Calculated properties

crystal; symmetry; functional; remark; electron band mass [mₑ]
Zn3PBrI2; Pm; DFT-PBEsol; -; 0.20
HgMn3STe3; C2; DFT-r2SCAN; -; 0.22
SrGeCl6; Fm-3m; DFT-r2SCAN; -; 0.51
Mg2Hg2ZnS5; R3m; DFT-HSE06; -; 0.18
KMg2Cd2Sb3; R-3m; DFT-r2SCAN; -; 0.09
Au2ZnSiS2Te2; C2; DFT-PBEsol; -; 0.25
Al5NPAs3; Cm; DFT-r2SCAN; -; 0.45
BaSr3C8; C2; TASK; -; 0.56
Mg2Hg2ZnSe5; R3m; DFT-r2SCAN; -; 0.08
Cd2Hg2ZnS5; Imm2; DFT-PBEsol; -; 0.06
InGaB3As5; Cm; r2SCAN+D3(BJ)-ATM; -; 0.36
LaLuNb2O8; I-4; DFT-r2SCAN; doubtful: two programs disagree under PBEsol; 2.40